Computed values

As2Se3 glass, reaction Se-Se + HF → Se-F + H-Se of one molecule with one Se-Se bond, at one 2.35 Å bond picked for a low transition state, for a low product and as typical, with the attacked Se bonded to 1 Se and 1 As, and the leaving Se to 1 Se and 1 As at an angle of 101° to the bond, with the molecule beside it, before it reacts by r²SCAN+rVV10 (remark: a learned potential made the glass) => partial charge of the attacked selenium from Bader analysis -0.21 e, Bader charge on the leaving Se atom -0.21 e, Bader charge on the F atom of the molecule -0.79 e, q_Bader(transferred H) 0.72 e